{"formula": "Ga5As3S3", "sg": "Pmm2", "xc": "DFT-r2SCAN", "vibrational free energy (50 K) [meV/atom]": 37, "vibrational free energy (100 K) [meV/atom]": 33, "vibrational free energy (200 K) [meV/atom]": 16, "vibrational free energy (298 K) [meV/atom]": -11, "vibrational free energy (600 K) [meV/atom]": -137, "vibrational free energy (1000 K) [meV/atom]": -362}
{"formula": "Sr2Si5N8", "sg": "Pmn21", "xc": "DFT-r2SCAN", "vibrational free energy (50 K) [meV/atom]": 98, "vibrational free energy (100 K) [meV/atom]": 97, "vibrational free energy (200 K) [meV/atom]": 90, "vibrational free energy (298 K) [meV/atom]": 79, "vibrational free energy (600 K) [meV/atom]": 13, "vibrational free energy (1000 K) [meV/atom]": -124}
{"formula": "BaSiAs2", "sg": "I-42d", "xc": "r2SCAN+rVV10", "vibrational free energy (50 K) [meV/atom]": 32, "vibrational free energy (100 K) [meV/atom]": 27, "vibrational free energy (200 K) [meV/atom]": 5, "vibrational free energy (298 K) [meV/atom]": -28, "vibrational free energy (600 K) [meV/atom]": -169, "vibrational free energy (1000 K) [meV/atom]": -415}
{"formula": "InLiF4", "sg": "Pbcn", "xc": "DFT-r2SCAN", "vibrational free energy (50 K) [meV/atom]": 53, "vibrational free energy (100 K) [meV/atom]": 52, "vibrational free energy (200 K) [meV/atom]": 41, "vibrational free energy (298 K) [meV/atom]": 21, "vibrational free energy (600 K) [meV/atom]": -77, "vibrational free energy (1000 K) [meV/atom]": -265}
{"formula": "Mn2K2RbF7", "sg": "I4/mmm", "xc": "r2SCAN+U", "vibrational free energy (50 K) [meV/atom]": 35, "vibrational free energy (100 K) [meV/atom]": 31, "vibrational free energy (200 K) [meV/atom]": 13, "vibrational free energy (298 K) [meV/atom]": -16, "vibrational free energy (600 K) [meV/atom]": -147, "vibrational free energy (1000 K) [meV/atom]": -378}
{"formula": "G-phase Co16Zr6Ge7", "xc": "DFT-r2SCAN", "vibrational free energy (50 K) [meV/atom]": 37, "vibrational free energy (100 K) [meV/atom]": 35, "vibrational free energy (200 K) [meV/atom]": 21, "vibrational free energy (298 K) [meV/atom]": -3, "vibrational free energy (600 K) [meV/atom]": -120, "vibrational free energy (1000 K) [meV/atom]": -333}
{"formula": "BiIn2GaS6", "sg": "P21/m", "xc": "r2SCAN+rVV10", "vibrational free energy (50 K) [meV/atom]": 35, "vibrational free energy (100 K) [meV/atom]": 31, "vibrational free energy (200 K) [meV/atom]": 13, "vibrational free energy (298 K) [meV/atom]": -16, "vibrational free energy (600 K) [meV/atom]": -146, "vibrational free energy (1000 K) [meV/atom]": -377}
{"formula": "YLaSe3", "sg": "Pnma", "xc": "r2SCAN+rVV10", "vibrational free energy (50 K) [meV/atom]": 24, "vibrational free energy (100 K) [meV/atom]": 19, "vibrational free energy (200 K) [meV/atom]": -4, "vibrational free energy (298 K) [meV/atom]": -39, "vibrational free energy (600 K) [meV/atom]": -189, "vibrational free energy (1000 K) [meV/atom]": -447}
{"formula": "UFeSr2O6", "sg": "P21/c", "xc": "r2SCAN+U", "vibrational free energy (50 K) [meV/atom]": 51, "vibrational free energy (100 K) [meV/atom]": 49, "vibrational free energy (200 K) [meV/atom]": 36, "vibrational free energy (298 K) [meV/atom]": 15, "vibrational free energy (600 K) [meV/atom]": -89, "vibrational free energy (1000 K) [meV/atom]": -285}
{"formula": "tetrathallium mercury hexaiodide (Tl4HgI6)", "sg": "P4/mnc", "xc": "r2SCAN+rVV10", "vibrational free energy (50 K) [meV/atom]": 6, "vibrational free energy (100 K) [meV/atom]": -9, "vibrational free energy (200 K) [meV/atom]": -56, "vibrational free energy (298 K) [meV/atom]": -114, "vibrational free energy (600 K) [meV/atom]": -339, "vibrational free energy (1000 K) [meV/atom]": -697}
{"formula": "Ga2CuAsSe2", "sg": "I-4m2", "xc": "DFT-r2SCAN", "vibrational free energy (50 K) [meV/atom]": 30, "vibrational free energy (100 K) [meV/atom]": 25, "vibrational free energy (200 K) [meV/atom]": 5, "vibrational free energy (298 K) [meV/atom]": -26, "vibrational free energy (600 K) [meV/atom]": -164, "vibrational free energy (1000 K) [meV/atom]": -407}
{"formula": "ZnMnScS4", "sg": "Imma", "xc": "DFT-r2SCAN", "vibrational free energy (50 K) [meV/atom]": 39, "vibrational free energy (100 K) [meV/atom]": 36, "vibrational free energy (200 K) [meV/atom]": 21, "vibrational free energy (298 K) [meV/atom]": -4, "vibrational free energy (600 K) [meV/atom]": -122, "vibrational free energy (1000 K) [meV/atom]": -337}